Calculations on the (010) surface of CsZn2HP2O8 (Cmce) (ending in half a plane of CsH over O, from the bulk band edges) with DFT-HSE06 yield a valence band maximum below the vacuum level of 6.73 eV.